Computed values

SrMg9Y2 in C2/m, #12, Ca substitutional on Mg (Ca(Mg)) (site 2 of 3), 1 of 27 replaced by optPBE-vdW → density of states within about 0.4 eV of the Fermi level 0.856 states/eV per atom
TlInF3 in I4/mmm, #139, (100)-oriented surface, d_slab = 4.3 Å by HSEsol → calculated band gap 4.50 eV
Y4SnBi2 in I-42d, neutral Y interstitial, 28-atom cell by DFT (r2SCAN) → largest shift of a host atom 0.350 Å
IrAlF6 in R-3, #148, neutral F vacancy (V(F)), supercell size: 32 atoms, reference: pure elements by DFT (r2SCAN) → formation energy 4.94 eV
chalcopyrite-type zinc tin antimonide by DFT-PBEsol → volume 31.1 Å³ per atom
NiAu4Cu2 in I4/mmm, #139 by DFT-PBEsol → formation energy 0.04 eV per atom
TiTa4W5 in P4/mmm, (110) surface, 9.0 Å film by DFT (r2SCAN) → work function 4.87 eV
MgSnSi2O6, neutral Mg-on-Si antisite in a sheet, 30-atom cell by revTPSS (remark: doubtful) → ionization energy 4.11 eV
YNb2B6 in P6/mmm by hybrid DFT (HSE06) (remark: doubtful: it includes the strain energy of another functional's geometry) → formation energy -0.78 eV per atom
Ti2Se in C2/m, #12, (110)-oriented surface, d_slab = 9.8 Å by MGGAC → density of states within about 0.2 eV of the Fermi level 0.868 states/eV per atom
TaMnIrRh in I-4m2, #119, Cr substitutional on Mn (Cr(Mn)), 1 of 8 replaced by DFT-PBEsol → density of states within about 0.4 eV of the Fermi level 0.856 states/eV per atom, spin polarisation near the Fermi level -1.86 %, net spin moment of the cell 0.440 μB, largest spin moment on one atom 2.739 μB
Li3LuBr6 in C2, #5, neutral Lu vacancy (V(Lu)), simulation box of 50 atoms by DFT (r2SCAN) → calculated widest gap near the Fermi level 3.611 eV, calculated gap between filled and empty levels 0.000 eV